Simulation summary

orthorhombic CaO·H<sub>2</sub>O (space group Pnma) by PBE → computed band gap 4.66 eV
rhombohedral NiTiAs<sub>2</sub>O<sub>6</sub> (space group R3) by r2SCAN+rVV10 → computed band gap 2.47 eV